Simulation summary

We ran a hydrogen-like model (on r2SCAN+rVV10's band mass) on a H interstitial in AgHg₂AlSe₄ (No. 121) (remark: a hydrogen-like estimate) and found that its trap depth of the deepest defect level, relative to the nearest band edge is 0.00 eV and its depth of the donor charge transition level from the CBM is 0.00 eV.
We ran r2SCAN+rVV10, against HSE06's band edges on a H interstitial in BiAs₂S₄ (No. 1) and found that its trap depth of the deepest defect level, relative to the nearest band edge is 0.57 eV, its depth of the donor charge transition level from the CBM is 0.57 eV, its acceptor level above the VBM is 1.27 eV and its defect formation energy of interstitial hydrogen in the +1 charge state for E_F at the top of the valence band is -0.30 eV.
When P on the S site in stannite CuZn₂InS₄ (No. 121) is calculated with r2SCAN, against HSE06's band edges, the trap depth of the deepest defect level, relative to the nearest band edge is 0.97 eV, the acceptor level above the VBM is 0.97 eV, the defect capture barrier E_b (classical) is 0.99 eV and the photon energy at the acceptor emission maximum is 0.87 eV.
When Mo on the Cu site in Ag₂CuPO₄ (No. 1) is calculated with r2SCAN, against HSE06's band edges, the trap depth of the deepest defect level, relative to the nearest band edge is 0.80 eV, the peak emission energy E_em of the defect is 0.19 eV and the defect capture barrier E_b (classical) is 0.01 eV.
We ran r2SCAN, against HSE06's band edges on a Ni interstitial in In₂SnO₅ (No. 62) and found that its trap depth of the deepest defect level, relative to the nearest band edge is 1.07 eV.
When Li on the Zn site in Zn₂SiO₄ (No. 148) is calculated with r2SCAN, against HSE06's band edges, the trap depth of the deepest defect level, relative to the nearest band edge is 1.54 eV, the acceptor level above the VBM is 1.54 eV, the defect capture barrier E_b (classical) is 0.94 eV and the photon energy at the acceptor emission maximum is 2.11 eV.
When interstitial H in NdSI (R-3m) is calculated with r2SCAN+rVV10, against HSE06's band edges (remark: 4f levels left out), the trap depth of the deepest defect level, relative to the nearest band edge is 1.63 eV, the depth of the donor charge transition level from the CBM is 1.63 eV, the acceptor level above the VBM is 1.65 eV and the defect formation energy of interstitial hydrogen in the +1 charge state for E_F at the top of the valence band is 0.11 eV.
When interstitial P in MgHg4S5 (I-4m2) is calculated with r2SCAN+rVV10, against HSE06's band edges, the trap depth of the deepest defect level, relative to the nearest band edge is 0.24 eV.
When Ca on Tm's site in BaTm2O4 (Cmcm) is calculated with r2SCAN, against HSE06's band edges (remark: 4f levels left out), the trap depth of the deepest defect level, relative to the nearest band edge is 1.08 eV and the dopant acceptor level above the VBM is 1.08 eV.
We ran a hydrogen-like model (on r2SCAN+rVV10's band mass) on Li on the Zn site in HgZn₃Se₄ (No. 31) (remark: a hydrogen-like estimate) and found that its trap depth of the deepest defect level, relative to the nearest band edge is 0.06 eV and its dopant acceptor level above the VBM is 0.06 eV.
We ran a hydrogen-like model (on r2SCAN+rVV10's band mass) on As on Se's site in 2H-WSe2 (P63/mmc) (remark: a hydrogen-like estimate) and found that its trap depth of the deepest defect level, relative to the nearest band edge is 0.09 eV and its dopant acceptor level above the VBM is 0.09 eV.